Q: What does HSE06 give for YPd (space group No. 63)?
A: The ΔE_f is -1.06 eV atom⁻¹.
In experiments on YPd (phase not stated), the formation enthalpy is -190 kJ/mol (298 K, high temperature calorimetry).

Q: What does vdW-DF2 give for TaZr2Si3C6 (space group No. 156) (remark: doubtful: it includes the strain energy of another functional's geometry)?
A: The ΔE_f is -0.12 eV atom⁻¹.

Q: What does SevenNet-0 (machine-learned potential) give for Ti2NbRhAl4 (space group Pmmm)?
A: The ΔE_f is -0.61 eV atom⁻¹.

Q: What does r2SCAN+rVV10 give for CdHg2Te3 (space group No. 36)?
A: The ΔE_f is -0.27 eV atom⁻¹.

Task: estimate the mBEEF result for ordered SnS1.5Se0.5 (space group No. 44) (remark: doubtful: it includes the strain energy of another functional's geometry).
Answer: ΔE_f -0.39 eV atom⁻¹

Q: What does SevenNet-0 (machine-learned potential) give for BaMgO2 (space group P3121)?
A: The ΔE_f is -2.59 eV atom⁻¹.

Task: estimate the PET-OMat-S (machine-learned potential) result for HfRuCoGa (space group No. 216).
Answer: ΔE_f -0.54 eV atom⁻¹

Task: estimate the LDA result for TaHfMoP3 (space group R3) (remark: doubtful: it includes the strain energy of another functional's geometry).
Answer: ΔE_f -1.01 eV atom⁻¹

Q: What does TM give for Ti4Pt4SnSi3 (space group No. 215)?
A: The ΔE_f is -0.85 eV atom⁻¹.

Task: estimate the SCAN result for Li2CrOCl5 (space group No. 8) (remark: doubtful: it includes the strain energy of another functional's geometry).
Answer: ΔE_f -1.53 eV atom⁻¹

Task: estimate the r2SCAN result for Y2S2Te (space group No. 71).
Answer: ΔE_f -2.20 eV atom⁻¹

Task: estimate the LDA result for In3AlPSb3 (space group P3m1).
Answer: ΔE_f -0.09 eV atom⁻¹

Q: What does AM05 give for Sr2SbBr (space group No. 123)?
A: The ΔE_f is -1.55 eV atom⁻¹.

Task: estimate the PBEsol result for ZrPd2Ga (space group No. 225).
Answer: ΔE_f -0.75 eV atom⁻¹

Task: estimate the TM result for Mg5Cu3 (space group No. 65) (remark: doubtful: it includes the strain energy of another functional's geometry).
Answer: ΔE_f 0.04 eV atom⁻¹

Q: What does HSE06 give for NiWSe4 (space group No. 13)?
A: The ΔE_f is -0.15 eV atom⁻¹.

Task: estimate the RPA@r2SCAN result for Ca2ZnO3 (space group No. 71).
Answer: ΔE_f -2.56 eV atom⁻¹

Task: estimate the HSE06 result for Ti5Ru3 (space group No. 123).
Answer: ΔE_f -0.75 eV atom⁻¹

Task: estimate the OFR2 result for LuTi2Al2Ga2 (space group Imm2).
Answer: ΔE_f -0.49 eV atom⁻¹

Q: What does optB88-vdW give for ordered InCl0.4Br0.6 (space group No. 12)?
A: The ΔE_f is -1.03 eV atom⁻¹.

Q: What does OFR2 give for Zn2SbTe (space group No. 38)?
A: The ΔE_f is -0.05 eV atom⁻¹.

Task: estimate the WC result for Sr2WAlO6 (space group No. 225).
Answer: ΔE_f -2.83 eV atom⁻¹

Q: What does TM give for KTaF6 (space group No. 148)?
A: The ΔE_f is -3.23 eV atom⁻¹.

Task: estimate the PBEsol result for BaGa6 (space group No. 123).
Answer: ΔE_f -0.28 eV atom⁻¹

Q: What does r2SCAN give for MgCdSe2 (space group P1)?
A: The ΔE_f is -1.06 eV atom⁻¹.

Task: estimate the r2SCAN+rVV10 result for CsHI2 (space group No. 15).
Answer: ΔE_f -1.07 eV atom⁻¹

Task: estimate the PBEsol result for Co7Ag (space group No. 225).
Answer: ΔE_f 0.23 eV atom⁻¹

Q: What does PBEsol give for Ni3In2Sn (space group No. 191)?
A: The ΔE_f is -0.25 eV atom⁻¹.

Q: What does HSE06 give for Lu3InS (space group No. 221) (remark: doubtful: it includes the strain energy of another functional's geometry)?
A: The ΔE_f is -0.88 eV atom⁻¹.

Q: What does HSE06 give for FeGaSn (space group No. 216) (remark: not the ground state; doubtful)?
A: The ΔE_f is 0.67 eV atom⁻¹.

Q: What does RPA@r2SCAN give for HfSiCSn (space group P3m1)?
A: The ΔE_f is 0.51 eV atom⁻¹.

Q: What does LAK give for Ti2Zr4N3 (space group No. 8) (remark: doubtful: it includes the strain energy of another functional's geometry)?
A: The ΔE_f is -1.21 eV atom⁻¹.